With r2SCAN+rVV10, we obtain for Sc/P co-doped orthorhombic Pbcn HfO2 with 9.38% Sc and 9.38% P on the cation sites (stress-free, one quasi-random Hf26Sc3P3O64 cell) an effective coordination number of Sc of 5.4, a mean bond length of Sc of 2.083 Å, an effective coordination number of Hf of 5.7, a mean bond length of Hf of 2.073 Å, an effective coordination number of P of 5.8 and a mean bond length of P of 1.741 Å.

Calculations on orthorhombic antipolar HfO2 (space group No. 61, Pbca) containing scandium on 9.38% and vanadium on 9.38% of its cation sites (stress-free, one quasi-random Hf26Sc3V3O64 cell) with r2SCAN+rVV10 yield an effective coordination number of Sc of 6.7, a mean bond length of Sc of 2.154 Å, an effective coordination number of Hf of 6.8, a mean bond length of Hf of 2.126 Å, an effective coordination number of V of 5.2 and a mean bond length of V of 1.903 Å.

With r2SCAN+rVV10, we obtain for rock-salt MgO with 2 Sc for Mg and 2 Li for Mg in 16 formula units (lowest arrangement found, stress-free, space group C2/m) (remark: not checked against measurements) an effective coordination number of Sc of 5.9, a largest displacement of Sc from its ideal site of 0.11 Å, a mean bond length of Li of 2.151 Å, a shortest bond of Li of 2.118 Å, an effective coordination number of Li of 5.9 and a largest displacement of Li from its ideal site of 0.06 Å.